Calculated properties

With transition-state theory on PBEsol with r2SCAN+rVV10's prefactor, we obtain for one adsorbed Co atom on a (110)-oriented Cu substrate compressed by 3% along both in-plane directions (remark: not checked against measurements; the prefactor is assumed, and may be tenfold off) a per-path rate constant for adatom exchange with a surface atom at 25 °C of 6e+08 s⁻¹, a per-path rate constant for adatom exchange with a surface atom at 100 °C of 3.7e+09 s⁻¹, a per-path rate constant for adatom exchange with a surface atom at 250 °C of 2.9e+10 s⁻¹ and a per-path rate constant for adatom exchange with a surface atom at 400 °C of 9e+10 s⁻¹.